First-principles data

DFT (r2SCAN) gives a (0001)-oriented PdNdSb surface (space group #194) a work function of 2.00 eV. DFT (PBEsol) gives a (01-14)-oriented Zr9O2N4 surface (space group #165) a work function of 3.00 eV. DFT (r2SCAN) gives a (010)-oriented Sc3Sb2Se surface (space group #71) a work function of 3.54 eV. DFT (r2SCAN) predicts that the (111) surface of Sc4AgIn3 (space group P4/mmm) has a work function of 3.83 eV.